| formula | space group | case | functional | remark | energy relative to the unstrained cell [meV/atom] |
|---|---|---|---|---|---|
| ordered W0.5Mo0.5O3 | Pmm2, #25 | -2% equibiaxial strain in (010) | DFT (PBEsol) | doubtful | 15.22 |